Computed values

Ti3SiC4 (P-43m, No. 215) by DFT-PBEsol -> formation energy from the elements -0.05 eV/atom
Bh PtCo by revTPSS (remark: doubtful: it includes the strain energy of another functional's geometry) -> formation energy from the elements -0.02 eV/atom [experimental value: PtCo (P4/mmm): formation enthalpy -26.8 kJ/mol (ordered)]
SrSiN2 (P-6m2, No. 187) by DFT-PBEsol (remark: doubtful: it includes the strain energy of another functional's geometry) -> formation energy from the elements 0.98 eV/atom
NbSSe (P-3m1, No. 164) by PBE+D3(BJ) -> formation energy from the elements -1.00 eV/atom
intermetallic Er3CrRh2 (Fd-3m, No. 227) by DFT-PBE -> formation energy from the elements -0.43 eV/atom
Na6CTe (P-6m2, No. 187) by DFT (LDA) -> formation energy from the elements 0.25 eV/atom
intermetallic MoGa (P2_13, No. 198) by DFT-PBEsol -> formation energy from the elements 0.03 eV/atom
yttrium scandium nitride Y2Sc3N5 (R-3m, No. 166) by PET-OMAD-S (machine-learned potential) -> formation energy from the elements -1.96 eV/atom
barium magnesium tantalum nitride BaMgTa2N4 (I-4m2, No. 119) by PET-OMat-S (machine-learned potential) -> formation energy from the elements -0.38 eV/atom
calcium vanadium oxide CaV4O9 (P4/n, No. 85) by PBE+U -> formation energy from the elements -2.64 eV/atom
MoWS2Se2 (P-6m2, No. 187) by DFT-PBE (remark: doubtful: it includes the strain energy of another functional's geometry) -> formation energy from the elements -0.73 eV/atom
Mg3Pt3As4 (P-43m) by DFT-PBEsol -> formation energy from the elements -0.30 eV/atom
Pb2ZrTiO6 (Pmm2) by DFT-r2SCAN -> formation energy from the elements -2.66 eV/atom
GaInNAs (R3m, No. 160) by PBE+D3(BJ) -> formation energy from the elements -0.09 eV/atom
sodium bismuth sulfide NaBiS2 (R-3m, No. 166) by DFT-PBE -> formation energy from the elements -0.76 eV/atom
barium lanthanum carbide BaLaC12 (P4/mmm, No. 123) by rev-vdW-DF2 -> formation energy from the elements 1.46 eV/atom
intermetallic TiWMoAl (F-43m, No. 216) by PET-OMat-S (machine-learned potential) -> formation energy from the elements -0.13 eV/atom
magnesium lead oxide MgPbO2 (P4mm, No. 99) by vdW-DF-cx (remark: doubtful: it relaxed to a cell whose proportions differ from the given one's by over 8%) -> formation energy from the elements -1.75 eV/atom
ruthenium silicide RuSi (F-43m, No. 216) by DFT-r2SCAN -> formation energy from the elements 0.26 eV/atom [experimental value: RuSi (phase not stated): formation enthalpy -84.5 kJ/mol (298 K)]
NiAs-type MoN (P6_3/mmc, No. 194) by DFT-r2SCAN (remark: doubtful: it includes the strain energy of another functional's geometry) -> formation energy from the elements -0.22 eV/atom [experimental value: MoN (phase not stated): formation enthalpy -70 kJ/mol]
hafnium titanium oxide Hf3TiO8 (Immm, No. 71) by DFT-PBEsol -> formation energy from the elements -3.49 eV/atom
Ba2ZrHfO6 (P4/mmm) by DFT-PBEsol -> formation energy from the elements -3.44 eV/atom
SnCdSeTe (P-6m2, No. 187) by r2SCAN+D3(BJ) -> formation energy from the elements -0.16 eV/atom
titanium vanadium niobium sulfide TiV2NbS8 (Cmm2, No. 35) by DFT-PBE -> formation energy from the elements -0.96 eV/atom
tantalum tungsten molybdenum arsenide TaWMoAs3 (Amm2, No. 38) by revTPSS (remark: doubtful: it includes the strain energy of another functional's geometry) -> formation energy from the elements -0.26 eV/atom
Ti3CN2 (P-3m1) by PET-OMAD-S (machine-learned potential) -> formation energy from the elements -1.66 eV/atom
WMoS2Te2 (P-6m2) by rev-vdW-DF2 -> formation energy from the elements -0.53 eV/atom
intermetallic Fe2PtNi (P2/m, No. 10) by DFT-r2SCAN (remark: doubtful: it includes the strain energy of another functional's geometry) -> formation energy from the elements -0.12 eV/atom
Fe3Co5 (Pmm2) by DFT-r2SCAN (remark: doubtful: it includes the strain energy of another functional's geometry) -> formation energy from the elements -0.15 eV/atom
tantalum molybdenum nitride TaMoN2 (P4/mmm, No. 123) by DFT-PBE (remark: doubtful: it includes the strain energy of another functional's geometry) -> formation energy from the elements -0.48 eV/atom
intermetallic Pb3Sn (C2/m, No. 12) by DFT-PBEsol -> formation energy from the elements 0.00 eV/atom
thorium boride ThB12 (Fm-3m, No. 225) by DFT-r2SCAN -> formation energy from the elements -0.26 eV/atom